| compound | space group | system | method | ionization potential (IP) [eV] |
|---|---|---|---|---|
| (111)-oriented InBiO4 surface | P2/c | - | DFT (r2SCAN) | 6.15 |
| (110)-oriented SnMnZnO4 surface | P4_122 | - | r²SCAN+U | 5.48 |
| Mg2ZnO3 | Cmcm | (001) surface | DFT (r2SCAN) | 5.32 |
| (10-2)-oriented Sc2Si2O7 surface | P2_1/c | - | DFT (r2SCAN) | 7.40 |
| alpha-Na2PtO3 | C2/c | (001) surface | DFT (r2SCAN) | 1.29 |
| (100)-oriented Sn2Sr3O7 surface | Cmcm | - | DFT (r2SCAN) | 4.50 |
| (101)-oriented GdNa2Cl5 surface | Pnma | - | DFT (r2SCAN) | 7.42 |
| (001)-oriented MgCs2F4 surface | I4/mmm | - | DFT (r2SCAN) | 5.89 |
| (01-12)-oriented 3R-GaCuO2 surface | - | - | r²SCAN+rVV10 | 4.94 |
| Sb4As2Se3 | P-3m1 | (0001) surface | r²SCAN+rVV10 | 5.26 |
| (100)-oriented AlGaZnS4 surface | I-4 | - | r²SCAN+rVV10 | 6.55 |
| (101)-oriented VO surface | Pmmn | - | r²SCAN+U+rVV10 | 2.18 |